First-principles data

According to HSE06 hybrid DFT, wurtzite GaN co-doped with Li (16.7% of cation sites) and Ta (16.7% of cation sites) (zero stress, one Ga₃₂Li₈Ta₈N₄₈ special quasirandom structure (SQS)) (remark: not checked against measurements; functionals disagree widely) has an electromechanical coupling kt² of 2.6 %. At the harmonic transition-state theory on RPBE//rev-vdW-DF2 level, the splitting of surface-bound HI into hydrogen and iodine adatoms on the (110) face of molybdenum already carrying 2.9 (CH₃)₃CN per square nanometer (supercell area of 1.75 nm²) (remark: any barrier to entering the layer is left out; the saddle is mainly another motion than the bond's breaking) shows a log10 of the reaction probability per collision from the gas (300 °C, if the layer doesn't block it) of -7.2. According to r2SCAN meta-GGA, Ru (space group Fm-3m) (tensile axis ∥ [221], all other σ_ij = 0) (remark: past the first instability in r2SCAN) has a volume change (at 5% tensile strain) of 2.9 %, a volume change (at 7.5% tensile strain) of 4.4 %, a volume change (at 10% tensile strain) of 5.9 %, a volume change (at 12.5% tensile strain) of 7.2 %, a volume change (at 15% tensile strain) of 8.2 % and a volume change (at 16.2% tensile strain) of 8.6 %. At the HSE06 hybrid DFT level, Cr on Al's site in Al8SbAs7 (space group F-43m) (an ordered alloy, on the 16e site with 3 As + 1 Sb neighbours at a mean 2.49 Å) shows a distance from the Cr atom to its nearest neighbour, As (charge +1) of 2.45 Å, a displacement of the Cr atom from the lattice site (charge +1) of 0.12 Å, a distance from the Cr atom to its nearest neighbour, As (charge 0) of 2.47 Å, a displacement of the Cr atom from the lattice site (charge 0) of 0.19 Å, a distance from the Cr atom to its nearest neighbour, As (charge -1) of 2.49 Å and a displacement of the Cr atom from the lattice site (charge -1) of 0.19 Å. At the r²SCAN with HSE06 band edges level, Nb on the Mg site (Nb_Mg) in MgZn₃Se₄ (space group P-43m) (ordered phase of the alloy, optimal growth conditions for incorporation, chemical potentials of -0.35 eV (Nb) and -1.41 eV (Mg) relative to their elemental references) (remark: not checked against measurements) shows a formation energy with Fermi level at valence band top (charge +2) of -0.59 eV, a formation energy with Fermi level at valence band top (charge +1) of 0.13 eV, a formation energy with Fermi level at valence band top (charge 0) of 2.60 eV, a formation energy with Fermi level at valence band top (charge -1) of 5.79 eV and a formation energy with Fermi level in mid gap of 1.45 eV. At the optB86b-vdW on r²SCAN geometries level, La diffusing by the vacancy mechanism in Ru₂Al₃ (space group I4/mmm) (on the Al sublattice, in a pair with one Al vacancy) (remark: not checked against measurements) shows a solute-vacancy binding energy (positive if they attract) of 1.43 eV. At the PBEsol on HSE06 geometries level, Sc on Si's site next to vanadium (V, which isn't a vacancy) on Si's site in 4H-SiC (space group P63mc) (4H polytype, charge +1, spin 1/2, on the quasi-cubic site of Si and the quasi-cubic site of Si, about C1 symmetry, nucleus: Sc with 5 C at 2.08 to 2.94 Å, part of the defect, 2.17 Å from the atom with the most spin) (remark: transition-metal guests' couplings missed their lab check) shows an isotropic ⁴⁵Sc hyperfine coupling a of 6.41 MHz and an axial ⁴⁵Sc hyperfine coupling b (A∥ = a + 2b) of 19.4 MHz. At the DFT (PBEsol) level, Hf₀.₅Zr₀.₅O₂ (Pca2₁) ((101) thin film, 0% epitaxial strain, one Hf₁₆Zr₁₆O₆₄ SQS supercell, lowest unconstrained path found for ferroelectric switching of 32 f.u.) (remark: not checked against measurements) shows a switching barrier of 56.6 meV per formula unit. According to r²SCAN+rVV10, a Ta atom (bonded to 5 F, and to O of the surface) of intact adsorbed TaF5 on Ir(111)-(2×2)-O (θ = 1/4, fcc sites) (areal coverage of 0.98 per square nanometer) (remark: a bond of the surface opens) has a shortest bond length Ta-F of 1.85 Å, a longest bond length Ta-F of 2.09 Å, a bond length Ta-O (to the surface) of 1.88 Å and a height above the adsorbate-free surface's top heavy atom of 2.1 Å. At the binary-encounter-Bethe (BEB) theory on G0W0 levels//ωB97X-D3(BJ) level, gaseous Ge(OH)3 (name: trihydroxogermanium) (remark: this method missed its lab check) shows a peak total electron-impact ionization cross section of 9.20 Å². According to r2SCAN meta-GGA, HfB₂ (space group P6/mmm) (AlB₂ structure, sheared on the (0001) plane in the [1-100] direction, all other stresses zero) (remark: past the first instability in r2SCAN) has a volume change (at 24.5% shear strain) of 6.4 %, a volume change (at 28% shear strain) of 7.9 % and a volume change (at 31.5% shear strain) of 9.6 %. According to HSEsol, the Zn vacancy (V_Zn) in ZnSe (most stable geometry for each charge state) (remark: not checked against measurements) has a lowest principal value of the elastic dipole (positive if it expands the crystal) (charge 0) of -4.6 eV, a middle principal value of the elastic dipole (positive if it expands the crystal) (charge 0) of 0.6 eV and a highest principal value of the elastic dipole (positive if it expands the crystal) (charge 0) of 2.6 eV. At the RPBE on r²SCAN+rVV10 geometries level, a shorted capacitor of polar (Pca21) Hf0.5Zr0.5O2 (001) between O-ended IrO2(100) electrodes (8 cation planes thick, ordered alloy, rutile IrO2 strained to fit the film, abrupt single-domain model, polarization counted from cubic fluorite, with 1/2 O removed and 1/2 F added for each outermost cation at its top interface) (remark: not checked against measurements; an electrode reconstructed) shows a difference between the polarities in the two interfaces' mean electron barrier (polarized up minus down) of 0.56 eV and an energy difference between the polarities (polarized up minus down) of 0.23 J/m². At the RPBE level, diffusion of the pair of substitutional Ta and a vacancy on Si sites along the coincidence interface of tetragonal MoSi2(110) with Ti-terminated TiN(111) (4:9 surface unit cells, twist angle 0.1°, in-plane strain in TiN of 0.9% and 0.6%) (remark: the same calculation in r2SCAN missed its lab check; an idealized interface; may be too low, as the bulk's cell is small) shows a migration barrier in the easiest direction minus the bulk's, plus the segregation energy of -0.39 eV. According to harmonic transition-state theory on optB88-vdW//rev-vdW-DF2, the conversion of adsorbed HCOOH to adsorbed COOH plus adsorbed hydrogen on Rh(111) covered beforehand by 1.3 hfac per nm² (1.57 nm² cell, hfac: hexafluoroacetylacetonate) (remark: the same calculation in rev-vdW-DF2 missed its lab check on clean surfaces' barriers; any barrier to entering the layer is left out) has a log10 of the reaction probability per collision from the gas (300 °C, if the layer doesn't block it) of -0.5. According to r2SCAN meta-GGA, a defect pair of a B-on-N antisite defect and Be on the B site (B_N–Be_B) in hexagonal BN (experimental lattice constants, q = +3) has a Bader charge of B (mean over 2 atoms 2.9 Å from the defect's centre) of 2.21 e, a Bader charge of B (one atom 3.1 Å from the defect's centre) of 2.20 e, a Bader charge of B (mean over 2 atoms 3.5 Å from the defect's centre) of 2.20 e and a Bader charge of N (mean over 2 atoms 3.5 Å from the defect's centre) of -2.22 e.